Computed values

Crystal & Symmetry & System & Theory & Remark & Result \\
\hline
breaking of the Ge-Si bond in a cluster model of SiGe, GeH$_2$(OH)-SiH$_3$, on reaction with HF$_2$⁻ in the aqueous phase & - & 3 additional explicit water molecules, 1 M etchant, direct pathway without adduct formation & DLPNO-CCSD(T)/CBS//B3LYP-D4 plus ωB97M-V/SMD solvation & this method missed its lab check; ωB97M-V's barriers for Ge and SiGe are far above those from measured etch rates & Gibbs energy of activation at 25 °C taken as the largest increase from the reactants or any preceding minimum 160.2 kJ mol⁻¹; log10 k (Eyring, per bond, k in s⁻¹, 25 °C, 1 M etchant) -15.3 \\
gas-phase dissociative ionization e⁻ + InMe(OiPr) → In(OiPr)⁺ + CH3 + 2 e⁻ & - & - & ωB97M-V//ωB97X-D3(BJ) & not checked against measurements & minimum energy thermochemically required for the reaction at 0 K 8.86 eV \\
B/P co-doped amorphous silica (3 B and 2 P per 14 Si, Si$_{28}$B$_6$P$_4$O$_{75}$ supercell) & - & one Kr atom, bottleneck of one simulation box, ring composition Si7B1O8, nearest atom of the unperturbed glass 1.66 Å from the center, minimum guest–host separation r(Kr···B) = 2.58 Å & r²SCAN+rVV10 & not checked against measurements; the glass is a bond-switching model & permeation activation energy E$_P$ (maximum along the most favorable pathway through the glass, measured from the free gas) 2.32 eV; E$_a$ for diffusion (highest transition state on the easiest route through the glass vs. the most stable site) 2.59 eV; zero-point energy correction to the permeation barrier 0.02 eV \\
amorphous phase of In-Ga-Zn-O with 1:1:4 cation stoichiometry & - & O atom (bonded to 2 In and 1 Zn; 2.79 Å from the defect) at interstitial H (charge -1; as a hydroxyl; nearest metals Zn at 2.5 Å, Zn at 2.6 Å, In at 2.7 Å, In at 2.8 Å and Zn at 2.9 Å) & r²SCAN & such values missed their lab check; a learned potential made the glass; it may ionize in a larger cell; metals trap two of the electrons, and in HSE06 such forms are almost never as stable as charge +1 & C_Q(¹⁷O) 3.62 MHz; η (EFG) 0.32 \\
gas-phase reaction [InH2Cl]2 → 2 InH2Cl & - & - & a collision-limit estimate on CCSD(T)//PBE0-D3(BJ) & not checked against measurements & log10 of an upper bound on the high-pressure rate constant in s⁻¹ at 200 °C 3.4; log10 of an upper bound on the high-pressure rate constant in s⁻¹ at 300 °C 6.0; log10 of an upper bound on the high-pressure rate constant in s⁻¹ at 400 °C 7.7 \\
Mg2Rh5GeB2 & P4/mbm & r2SCAN structure & HSE06 + Boltzmann transport with a constant relaxation time & the same calculation in r2SCAN missed its lab check on Hall coefficients for a constant mean free path & 295 K ordinary Hall coeff. (low field, B along a, − for electrons, + for holes) 10.8 ×10⁻¹⁰ m³/C; low-field ordinary Hall coefficient R$_H$ at 295 K for B ∥ c 11.6 ×10⁻¹⁰ m³/C; ordinary ⟨R$_H$⟩ (295 K, B → 0, orientation average) 11.0 ×10⁻¹⁰ m³/C \\
4H-SiC & P63mc & interstitial N next to interstitial N, 4H polytype, charge +1, spin 1/2, about C1 symmetry, nucleus: C with 4 Si at 1.79 to 1.90 Å, 2.81 Å from the atom with the most spin & r²SCAN on HSE06 geometries & this charge is never the stable one & spin-up minus spin-down electron count in the atom's Voronoi cell 0.034 electrons \\
monoclinic hafnium(IV) oxide & No. 14 & O interstitial paired with a Zr atom occupying a Hf lattice site, q = +2 & r²SCAN & such values missed their lab check & O 1s binding energy shift relative to defect-free bulk in the initial-state approximation (single atom 3.8 Å from the defect centre) 0.49 eV; O 1s binding energy shift relative to defect-free bulk in the initial-state approximation (single atom 4.0 Å from the defect centre) 0.60 eV; O 1s binding energy shift relative to defect-free bulk in the initial-state approximation (single atom 4.6 Å from the defect centre) 0.65 eV \\
m-phase ZrO$_2$ (P21/c) containing calcium at 6.25% and tungsten at 6.25% of all cations & - & 0 GPa, Zr$_{28}$Ca$_2$W$_2$O$_{64}$ quasirandom supercell, single configuration & r²SCAN+rVV10 & - & ρ 5.968 g/cm³; effective frequency of the polar phonons 337 cm⁻¹ \\
the transition state of the gas-phase protolysis SiH2Cl2 + HCl → SiHCl3 + H2 & - & singlet path & ωB97X-D3(BJ) & - & r_Si–H (breaking bond) 1.67 angstrom; Mayer bond order (MBO) of the Si–H bond being broken 0.46; r_H–Cl (breaking bond) 1.67 angstrom; Mayer bond order (MBO) of the H–Cl bond being broken 0.30; length of the developing silicon–chlorine bond 2.44 angstrom; Mayer bond index for the forming Si-Cl bond 0.65 \\
extra gallium atom in phosphosilicate glass with a 1:8 P-to-Si ratio & - & charge state q = 0, lowest-energy site per supercell, averaged over supercells & r²SCAN & this method missed its lab check; the glass is a bond-switching model & minimum interatomic distance to Ga 1.84 angstrom \\
transfer of the cyclo[C(CH$_2$)CHCHCHCH] ligand from Rh(cyclo[C(CH$_2$)CHCHCHCH])(chd)* to the Rh(211) surface, leaving Rh(chd)* & - & chd: 1,3-cyclohexadiene & harmonic transition-state theory on RPBE//rev-vdW-DF2 & a bond is so stretched that an adsorbate may be little more than its pieces; no saddle, as the path falls straight to the products & log10 k$_f$(200 °C) in s⁻¹ 13.0; log10 k$_f$(300 °C) in s⁻¹ 13.1; log10 k$_f$(400 °C) in s⁻¹ 13.1 \\
titanium diboride (TiB$_2$) & No. 191 & migration of the Ag interstitial & PBEsol on r²SCAN geometries & not checked against measurements; may not be converged with the cell's size & highest saddle-point energy along the Ag diffusion path relative to bulk Ag 13.70 eV \\
shorted SrRuO$_3$(001)/BaTiO$_3$(001)/SrRuO$_3$(001) MFM stack (tetragonal P4mm ferroelectric, RuO$_2$ electrode termination) & - & 17 cation planes thick, ending in BaO, cubic perovskite SrRuO3 strained to fit the film, abrupt single-domain model, with Sr in place of all the outermost cations at its top interface, polarized away from the top interface, at the interface that the polarization points away from & r²SCAN+rVV10 & not checked against measurements & areal density of contacts between strontium in the film and ruthenium in the electrode 25.4 per nm²; minimum Sr(film)–Ru(electrode) interatomic distance d$_{min}$ 3.44 angstrom; average Sr(film)–Ru(electrode) bond length 3.44 angstrom; area-normalized count of contacts between Sr in the film and Sr in the electrode 6.4 per nm²; shortest Sr(film)–Sr(electrode) distance 3.93 angstrom; mean interatomic distance for film–electrode Sr···Sr contacts 3.93 angstrom \\
reaction cyclo[CCHCH2CHCHCHCHCH]* → CHCHCHCHCHCH2CHC* on Al-terminated θ-CuAl2(001) & - & - & harmonic transition-state theory on RPBE//rev-vdW-DF2 & - & log10 k$_f$(200 °C) in s⁻¹ 0.8; log10 k$_f$(300 °C) in s⁻¹ 3.0; log10 k$_f$(400 °C) in s⁻¹ 4.5; log10(k$_{rev}$/s⁻¹) at 300 °C -0.1 \\
gas-phase reaction Pt(acac)2 + NH3 → Pt(NH2)(acac) + Hacac & - & acac: acetylacetonato & ωB97M(2)//PBE0-D3(BJ) & not checked against measurements & ΔrH(298 K) 169.7 kJ mol⁻¹ \\
Ru/Si-terminated CsCl-structured RuSi(110) with adsorbed cyclo[C(CH$_2$CH$_3$)(SiH$_3$)CHCHCHCH] & - & - & r²SCAN+rVV10//rev-vdW-DF2 & the same calculation in rev-vdW-DF2 missed its lab check on binding energies & free energy of adsorption with harmonic vibrational contributions at 200 °C and 10 Pa -1.21 eV; free energy of adsorption with harmonic vibrational contributions at 300 °C and 10 Pa -0.88 eV; free energy of adsorption with harmonic vibrational contributions at 400 °C and 10 Pa -0.56 eV \\
H/Ru(0001) (θ = 1 ML, fcc hollows) & - & reaction aniline → C6H6N* + H* (by C-H scission), lateral cell area: 1.01 nm² & r²SCAN+rVV10 & not checked against measurements & reaction energy to the adsorbed products relative to the separated reactants (annealed surface) 1.18 eV \\
beta-Ga2O3 & C2/m & N on O's site, on the O site with 3 Ga neighbours at a mean 1.91 Å, net spin 0 μB at charge +3 and 1 μB at charge +2, in a metastable form at charge +3 & HSE06 & one charge is never the lowest (negative U); a lower electronic state was found; such barriers missed their lab check, and real ones can be far lower & classical activation energy for electron capture at charge +3, from the CC diagram 0.73 eV; Marcus electron-capture barrier, q = +3 0.75 eV \\
dissociation step *CHNC(CH$_3$)NC → *CH$_3$C(N)NC + *CH on the (110) facet of CoAl terminated by both Al and Co & - & - & r²SCAN+rVV10//rev-vdW-DF2 & not checked against measurements; the energy of spin polarization is rev-vdW-DF2's; the program warned about an electronic state; the slab's lower magnetic state isn't used & Δ$_r$E for separately adsorbed species -0.65 eV \\
amorphous gallium zinc oxide (1:5 Ga:Zn) with one O replaced by N & - & on the site of a host O formerly bound to Zn (1.93 Å), Zn (1.95 Å), Zn (1.95 Å) and Zn (2.02 Å) & HISS & a learned potential made the glass; not checked against measurements, and a related check on crystals missed; a single hole may be bound too weakly; one site in one model & effective U of the defect 0.49 eV \\
SiGe (F-43m) with Tl replacing 3.12% of the Si atoms (7.3×10²⁰ cm⁻³) & - & periodically doped ordered alloy, neutral impurities, r2SCAN cell parameters from before doping, excluding SOC & LAK on r²SCAN geometries & not checked against measurements & depth of E$_F$ below the valence-band edge for rigid undoped-host bands with the same hole count 0.289 eV; density of states at the Fermi energy for a rigid-band model of the pristine host with equal hole density 4.1e+21 per eV per cm³ \\
nickel monoaluminide (NiAl) & No. 221 & (4 4 $\bar{1}$) surface plane, off-axis (110), non-reconstructed, step termination of lowest PBEsol energy at midpoint μ, min. coordination 7 at Al, aluminum surplus of 0.5 atoms/period after accounting for bulk and terraces & LDA on rescaled PBEsol geometries & not checked against measurements & surface energy (chemical potentials midway between the pure elements' limits) 2.01 J m⁻² \\
alpha-Al2O3 & R-3c & P on O's site, charge +5, P relaxed off the site, like an interstitial beside a vacancy, no free-carrier scattering, 1e20 defects/cm³, averaged over directions & HSE06 (partly with r²SCAN force constants) + T-matrix and Boltzmann transport & the same calculation in r2SCAN missed its lab check on dopants that give free carriers; the defect's scattering is probably a little low & lattice thermal conductivity (LTC) at T = 200 K 34.6 W m⁻¹ K⁻¹; lattice thermal conductivity (LTC) at T = 400 K 17.7 W m⁻¹ K⁻¹; lattice thermal conductivity (LTC) at T = 600 K 12.8 W m⁻¹ K⁻¹ \\